Ga<sub>2</sub>Al<sub>2</sub>NP<sub>3</sub> (space group Pm, No. 6) | GFN1-xTB (tight binding) | polycrystalline longitudinal sound velocity 6.240 km/s | transverse sound velocity v<sub>t</sub> of the polycrystalline aggregate 3.481 km/s | Θ<sub>D</sub> (elastic) 430.0 K